compound & symmetry & system & theory & remark & formation energy [eV per atom] \\
\hline
Al2 Ga3 P6 Sc1 & C222 & - & PET-OMAD-S (machine-learned potential) & - & -0.50 \\
TaWO4 & Cm & - & rVV10 & - & -2.23 \\
Al1 Hf5 & P-62m & - & HSE & doubtful: it includes the strain energy of another functional's geometry & -0.12 \\
As1 Br1 Cl1 P1 Sr4 & P2/m & - & LDA & doubtful: it includes the strain energy of another functional's geometry & -1.75 \\
Ba1 O16 Pb7 Si4 & Pm & - & SCAN+rVV10 & doubtful: it includes the strain energy of another functional's geometry & -2.22 \\
Ag5AuCu10 & Immm & - & GAM & - & 0.08 \\
AgP2VS6 & - & sheet & r²SCAN+D3(BJ)-ATM & not the ground state & -0.55 \\
Hf2 O8 Ti1 V1 & Imm2 & - & GGA-PBEsol & - & -3.06 \\
Pb5 S3 Se1 Sn1 Te2 & Cm & - & GGA-PBEsol & - & -0.44 \\
C3 Nb1 Ta2 & Cmcm & - & MACE-MPA-0 (machine-learned potential) & - & -0.61 \\
Ag1 Cl6 Rb2 Rh1 & P-3m1 & - & r²SCAN+D3(BJ)-ATM & - & -1.45 \\
Co1 Ge1 Sc2 Si1 & C2/m & - & PET-OMat-S (machine-learned potential) & - & -0.83 \\
Cu1 Ni1 Ti1 W1 & P4mm & - & SOGGA & doubtful: it includes the strain energy of another functional's geometry & 0.01 \\
Ca2Co5Ge4 & C2/m & - & GGA-PBEsol & - & -0.38 \\
Hf2VGe2 & P4/mbm & - & optB88-vdW & doubtful: it includes the strain energy of another functional's geometry & -0.50 \\
ZrTiN2 & P-3m1 & - & r²SCAN & - & -1.89 \\
GaVO4 & Pnc2 & - & rSCAN & doubtful: it includes the strain energy of another functional's geometry & -2.34 \\
Hf3Zr2S9Te & Cm & - & r²SCAN+rVV10 & doubtful: it includes the strain energy of another functional's geometry & -1.78 \\
Li2PbO3 & C2/c & - & HSE & - & -1.42 \\
Ca1 Mg1 N12 & F222 & - & PET-OMAD-S (machine-learned potential) & - & -0.15 \\
Hg6 S5 Te1 & P1 & - & PET-OMAD-S+D3(BJ) (machine-learned potential) & - & -0.21 \\
ordered Zr0.5Ti2.5Co2Si3 & Amm2 & - & BEEF-vdW & doubtful: it includes the strain energy of another functional's geometry & -0.75 \\
Al2 C2 Ti3 V1 & P-3m1 & - & GGA-PBEsol & - & -0.72 \\
MnFe2PdNi2 & P4/mmm & - & GGA-PBEsol & - & 0.02 \\